DFT results

Calculations on orthorhombic Tm5CuSi2 in Cmcm with the learned potential PET-OMat, at its own relaxed structure and not DFT's yield a volume after relaxation with a machine learning potential of 23.40 Å3/atom, a formation energy from a machine learning potential at its own optimized geometries of -0.505 eV per atom and a machine-learned force field energy above the hull of competing phases at MLFF-optimised geometries of 33 meV atom⁻¹.